Computed values

We ran DD-PBE0 on HSE06 geometries on As at the Ga position (As_Ga) in wurtzite GaN (charge +1, spin 1/2, about C3v symmetry, nucleus: As with 4 N at 1.91 to 2.16 Å, part of the defect, 2.16 Å from the atom with the most spin) (remark: this charge is never the stable one) and found that its quadrupole coupling eQVzz/h of ⁷⁵As is -27.7 MHz and its net spin on the atom (in its Voronoi cell) is 0.187 electrons.

We ran optB88-vdW//rev-vdW-DF2 on an adlayer of OH on Si-terminated PtSi(011) (axes b < a < c) (1.58 nm² cell) (remark: not checked against measurements; the surface itself rearranges; at best metastable in rev-vdW-DF2; may be far too high, as forms that rebuild the surface were set aside) and found that its mean formation energy per adsorbate (12.7 per nm², against H2O(g) and H2(g)) is -0.93 eV.

When the reaction Cu(hfac)(vtms)* → Cu(vtms)* + hfac* on Al-terminated θ-CuAl2(001) precovered with 5.5 CH3 per nm² (1.83 nm² cell, hfac: hexafluoroacetylacetonate, vtms: vinyltrimethylsilane, SiC5H12) is calculated with rev-vdW-DF2 (remark: this method missed its lab check on clean surfaces' barriers; the surface itself rearranges; the layer rearranges into a higher form than its reference, and a lower one may exist), the energy of the transition state relative to the gas-phase reactant is -1.96 eV and the energy of the transition state less that on the clean surface, both relative to the gas is 1.27 eV.

We ran LAK on r2SCAN geometries on an O atom (bonded to 3 Ga at 1.86 to 2.00 Å) in a-InGaZnO4 (pristine, quenched model 4) (remark: such values missed their lab check; a learned potential made the glass) and found that its quadrupole coupling C_Q of ¹⁷O is 3.37 MHz.

We ran HSE06 on a twofold-coordinated N with a dangling bond (bonded to two Si) near Si3N4/Al0.25Ga0.75N interfaces on polar Al0.25Ga0.75N faces (3.4 Å into the amorphous Si3N4 from interface 2, the N face, (000-1), of Al0.25Ga0.75N against Si3N4, Fermi level at the VBM of Al0.25Ga0.75N, against H2 molecules) (remark: one site in one model; not checked against measurements) and found that its formation energy from the H-passivated site (charge 0) is 2.15 eV and its formation energy from the H-passivated site (charge -1) is 4.11 eV.

When the bound P–vacancy pair, with the vacancy on the Al site, in Al3Sc in Pm-3m (P coordinated by 4 Sc and 8 Al, vacancy formation energy included, P referenced to P2 gas and removed Al to elemental Al) is calculated with RPBE on rescaled r2SCAN geometries (remark: not checked against measurements), the solution energy (without zero-point energy) is -0.30 eV and the solution energy (with zero-point energy from r2SCAN) is -0.29 eV.

We ran r2SCAN+rVV10 on the band of the bend of CH bonded to two C (mixed with the C-C stretch of CH bonded to two C; the 3rd highest in wavenumber of 7 such; one mode per cell) at the reacting site after the step O-H* + SiPh(OMe)3 → O-SiPh(OMe)2* + MeOH on low-cristobalite SiO2(101) (single-silanol coverage: 4.9 nm⁻²) (simulation cell of 1.6 nm²) (remark: not checked against measurements; the product may have lower forms) and found that its infrared intensity (per cell, field normal to the surface) is 42 km/mol.

When the reaction HfCp(NMe2)3 → Hf(C5H5)(NMe2)2* + NMe2* (HfCp(NMe2)3 = (cyclopentadienyl)tris(dimethylamido)hafnium) at a full inhibitor layer of 1,3-dimethylimidazol-2-ylidene (bound by IMe → C5H7N2* + ½ H2; 3.8 per nm²) on bare Ru(0001) (1.57 nm² cell, gas at 10 Pa) is calculated with transition-state theory on optB88-vdW//r2SCAN+rVV10 (remark: not checked against measurements; a surface atom is drawn up, over an unknown barrier; from a constrained structure, not a true saddle; with estimated vibrations), the log10 of the rate constant of the reaction from the adsorbed state in s⁻¹ (250 °C) is -42.5.

We ran PBEsol on Hf0.5Zr0.5O2 in the tetragonal P42/nmc structure with Gd replacing 6.25% of the cations, charge-balanced by vacancies on 1.56% of the O sites (film constrained in plane to the (001) net of the polar phase, biaxially strained by -2%, own lowest-energy orientation, alloy modeled by one Hf15Zr15Gd2O63 SQS) (remark: the same calculation in r2SCAN+rVV10 missed its lab check) and found that its mean static permittivity (at fixed strain) is 41.1, its static permittivity normal to the film (at fixed strain, with its fourfold axis along the film's normal) is 22.7, its lowest principal static permittivity (at fixed strain) is 22.6, its middle principal static permittivity (at fixed strain) is 45.2 and its highest principal static permittivity (at fixed strain) is 55.4.

We ran r2SCAN+rVV10 on the band of the antisymmetric stretch of H bonded to B and Si (mixed with the symmetric stretch of H bonded to B and Si; one mode per cell) at the reacting site after the step B2H6(g) → BH3* + BH3(g) (at the two atoms of one dimer (bare Si and bare Ge)) on otherwise H-terminated Si(001)-2×1 (simulation cell of 2.4 nm²) (remark: not checked against measurements; this method's intensities are noisy on Si and Ge, and weak ones by twofold or more; the product may have lower forms) and found that its infrared intensity (per cell, field normal to the surface) is 4.2 km/mol.

When As on a lattice site (As_Ge) in diamond-cubic Ge (charge state +1, free-carrier scattering neglected, defect concentration 1 × 10²⁰ cm⁻³) is calculated with r2SCAN + T-matrix and Boltzmann transport (remark: this method missed its lab check on dopants that give free carriers), the lattice thermal conductivity at 300 K (with only the defect's mass change) is 60.4 W/(m K) and the lattice thermal conductivity at 300 K (with only the defect's force-constant change) is 57.9 W/(m K).

We ran r2SCAN ΔSCF on an O atom (neighbours Ga at 1.81 Å (which has 4 O), In at 2.13 Å (6 O), In at 2.18 Å (4 O); 2.62 Å from the defect) at an O vacancy holding one H (charge +1; as H on metal; the missing O was bonded to 3 In and 1 Ga; nearest metals In at 2.1 Å, Ga at 2.2 Å, In at 2.3 Å, In at 2.7 Å and Zn at 3.0 Å) in amorphous In-Ga-Zn oxide (In:Ga:Zn = 4:1:1) (remark: not checked against measurements; a learned potential made the glass; without the cell's charged background, about 0.2 eV higher per unit of positive charge) and found that its core-level O 1s binding-energy shift (relative to its element's mean in the defect-free film) is 0.06 eV.

When Sc-doped wurtzite GaN with Sc on 50% of cation sites, confined to alternate (0001) planes (Ga24Sc24N48 periodic cell, no epitaxial constraint, relaxed lattice) is calculated with r²SCAN (remark: the same calculation in HSE06 missed its lab check), the calculated band gap (counting any defect levels) is 2.63 eV.

When F on O's site next to a vacancy of Zn in wurtzite ZnO in P63mc (charge +1, spin 1, about Cs symmetry, nucleus: Zn with 4 O at 1.94 to 2.01 Å, 2.01 Å from the atom with the most spin, mean of 2 alike, the higher in isotropic coupling's size of 2 such) is calculated with DD-PBE0 on HSE06 geometries, the quadrupole coupling eQVzz/h of ⁶⁷Zn is 17.1 MHz and the net spin on the atom (in its Voronoi cell) is 0.006 electrons.

When gaseous BH2(OEt) (name: ethoxyborane) is calculated with ωB97M-V without VV10//ωB97X-D3(BJ), the dipole moment is 1.78 D.

We ran r²SCAN on an O atom (bonded to 4 In; 2.72 Å from the defect) at an O vacancy (charge +2; the missing O was bonded to 4 In; nearest metals In at 2.3 Å, In at 2.5 Å, In at 2.5 Å, In at 2.6 Å and In at 3.1 Å) in a-In2O3 (remark: such values missed their lab check; a learned potential made the glass) and found that its quadrupole coupling C_Q of ¹⁷O is 2.58 MHz and its field-gradient asymmetry η is 0.21.

When bis(ethylcyclopentadienyl)ruthenium adsorbed on a full inhibitor layer of CF3COOH (bound by CF3COOH + NH2* → C2O2F3* + NH3; 3.4 per nm²), less one molecule per cell, on a-Si3N4 slab terminated by NH2 (4.3 nm⁻²) and NH (4.3 nm⁻²) (supercell area of 1.16 nm²) is calculated with transition-state theory on HSE06-D3(BJ)//r2SCAN+rVV10 (remark: not checked against measurements; one patch of a glass that a learned potential made; the slab has a lower form; with estimated vibrations), the Arrhenius activation energy of molecular desorption (250 °C) is 0.70 eV, the log10 of the rate constant of molecular desorption in s⁻¹ (150 °C) is 9.9, the log10 of the rate constant of molecular desorption in s⁻¹ (250 °C) is 11.5 and the log10 of the rate constant of molecular desorption in s⁻¹ (350 °C) is 12.6.

When the F-H pair (F_O–H_i) in hafnon (HfSiO4) (charge 0, C1 symmetry, atom: the defect's F, with 1 H, 1 Si, 2 Hf and 4 O as neighbours) is calculated with r²SCAN, the on-site force constant (stiffest axis, with all other atoms held) is 10.9 eV/Å², the on-site force constant (middle axis, with all other atoms held) is 9.98 eV/Å² and the on-site force constant (softest axis, with all other atoms held) is 7.20 eV/Å².

When a two-atom system of uncharged Mg and Kr in free space (for the lowest-energy unrestricted determinant found) is calculated with scalar-relativistic PBE0 (remark: unlike r2SCAN's), the net number of unpaired spins (0.3 Å apart) is 2, the net number of unpaired spins (0.35 Å apart) is 2, the net number of unpaired spins (0.4 Å apart) is 2, the net number of unpaired spins (0.45 Å apart) is 2, the net number of unpaired spins (0.5 Å apart) is 2 and the net number of unpaired spins (0.6 Å apart) is 2.

When the ligand transfer F* + AlCl(CH3)2 → CH3* + AlFCl(CH3), which hands CH3 to a top Zr atom (originally bonded to 6 F; already with 2 CH3 in place of as many F) on β-ZrF4(100) (1.54 nm² cell) is calculated with rev-vdW-DF2//r2SCAN+rVV10 (remark: not checked against measurements), the adsorption energy before reaction (negative if bound) is -1.26 eV, the reaction energy (from the separated reactants to the adsorbed products, before desorption) is 0.64 eV and the reaction energy (from the separated reactants to the separated products, in the surface's lowest form found) is 1.11 eV.

When wurtzite Al0.67Sc0.33N with Ga on 16.7% of the cation sites ((0001) film at +1% biaxial strain, one quasi-random Al24Sc16Ga8N48 cell) is calculated with LDA (remark: not checked against measurements), the lattice constant a is 3.282 Å and the lattice constant c is 4.912 Å.

We ran HSE06 (partly with r2SCAN force constants) + T-matrix and Boltzmann transport on vanadium on a lattice site in C in Fd-3m (q = -1, S = 2/2, without phonon–carrier scattering, n_def = 1×10²⁰ cm⁻³) (remark: the same calculation in r2SCAN missed its lab check on dopants that give free carriers; leaves out scattering by the defect's spin or reorientation; from a small supercell, whose images affect the defect strongly) and found that its lattice thermal conductivity at 300 K (with only the defect's mass change) is 787 W/(m K) and its lattice thermal conductivity at 300 K (with only the defect's force-constant change) is 765 W/(m K).

When a two-atom system of uncharged In and Pt in free space (head-on approach along the lowest potential curve found, at the stated c.m. energy) is calculated with scalar-relativistic Hartree-Fock (remark: not checked against measurements), the distance of closest approach (at 1000 eV) is 0.754 Å and the distance of closest approach (at 3000 eV) is 0.555 Å.

We ran ωB97M-V without VV10//ωB97X-D3(BJ) on gaseous HfCl3(dmp) (name: trichloro(3-dimethylaminopropyl)hafnium) and found that its dipole moment is 6.26 D.

We ran r²SCAN on S at the Si position (S_Si) in CoSi in P213 (remark: not checked against measurements) and found that its formation energy relative to that of S's most stable site (extreme Co-rich limit, where a native defect costs no energy) is 0.00 eV, its formation energy relative to that of S's most stable site (extreme Si-rich limit, where a native defect costs no energy) is 0.00 eV and its formation energy relative to that of S's most stable site (chemical potentials midway between their two extremes) is 0.00 eV.

When the aqueous conversion of [Cu(C3H6NO3)(H2O)4]⁺ (octahedral, doublet, ligand bound by 1 amine N and 1 carboxyl O, protonated at alcohol O) to [Cu(C3H6NO3)(H2O)3]⁺ (square pyramidal, doublet, ligand bound by 1 amine N and 1 carboxyl O, protonated at alcohol O) (balanced by liquid water; ligand, in any protonation state: L-serinate) is calculated with r2SCAN-D4/SMD//B3LYP-D4 with no outer waters (remark: not checked against measurements), the standard Gibbs energy change at 25 °C is -0.6 kJ/mol.

We ran RPBE//r2SCAN+rVV10 on the reaction SiHCl3(g) → SiHCl2* + Cl* (dissociative adsorption; SiHCl2 goes to the C atom and Cl to the Si atom) at an atom of a step's edge and a top atom bonded to it (bare C and bare Si) on stepped 4H-SiC(0001) surface with bilayer steps, H-terminated except at the reaction site (surface supercell of 2.62 nm²) (remark: not checked against measurements) and found that its adsorption energy before reaction (negative if bound) is 0.17 eV and its reaction energy (from the separated reactants to the product) is -1.23 eV.

When a Co-vacancy complex (Co_Rh–Vac_Rh) in face-centered cubic Rh (lowest-energy state along the hop path) is calculated with PBEsol, the local moment on the solute is 1.6 μB and the change in the total moment from the defect is 2.0 μB.

When decomposition of surface-bound Co(CH2CHCH) to Co* and CH2CHCH* on Si-terminated CoSi2 (111) is calculated with harmonic transition-state theory on optB88-vdW//rev-vdW-DF2 (remark: the same calculation in rev-vdW-DF2 missed its lab check on barriers; the barrier may be too low, as DFT didn't follow the whole path), the log10 of the forward rate constant in s⁻¹ (200 °C) is 6.2, the log10 of the forward rate constant in s⁻¹ (300 °C) is 7.4, the log10 of the forward rate constant in s⁻¹ (400 °C) is 8.3 and the log10 of the backward rate constant in s⁻¹ (300 °C, per site at unit coverages) is 8.3.

When MoCl5 adsorbed on a full inhibitor layer of thiophene (bound by thiophene → C4H4S*; 2.7 per nm²), less one molecule per cell, on pristine W(110) (1.48 nm² supercell, gas pressure 10 Pa) is calculated with transition-state theory on optB88-vdW//r2SCAN+rVV10 (remark: not checked against measurements; with estimated vibrations), the log10 of the equilibrium fractional coverage by the intact molecule, ignoring reactions (400 °C) is 0.0.

When SiClCH3(a) → CH3(a) + SiCl(a) at the Si-terminated MoSi2(112) surface, tetragonal polymorph is calculated with harmonic transition-state theory on optB88-vdW//rev-vdW-DF2 (remark: the same calculation in rev-vdW-DF2 missed its lab check on barriers), the log10 of the forward rate constant in s⁻¹ (200 °C) is -1.7, the log10 of the forward rate constant in s⁻¹ (300 °C) is 0.8 and the log10 of the forward rate constant in s⁻¹ (400 °C) is 2.6.

When the reaction Ru(EtCp)2 → C14H17Ru* + H* (by C-H scission; Ru(EtCp)2 = bis(ethylcyclopentadienyl)ruthenium) at a full inhibitor layer of acetylacetone (enol) (bound by Hacac → C5H7O2* + ½ H2; 3.3 per nm²) on pristine Mo(110) (1.54 nm² supercell, gas pressure 10 Pa) is calculated with transition-state theory on optB88-vdW//r2SCAN+rVV10 (remark: not checked against measurements; with estimated vibrations), the Arrhenius activation energy of the reaction from the adsorbed state (250 °C) is 2.38 eV, the log10 of the rate constant of the reaction from the adsorbed state in s⁻¹ (250 °C) is -10.0, the log10 of the reverse rate constant in s⁻¹ (250 °C) is 6.2 and the log10 of the reaction probability per collision (250 °C) is -21.5.